First-principles data

Crystal	Space group	System	Method	Result
In3GaP2Sb2	Amm2	-	HSE	V/N 29 Å^3/atom
francium thallium aluminum fluoride Fr2TlAlF6	Fm-3m	(110) surface, 12.9 Å film	r²SCAN	EA 1.7 eV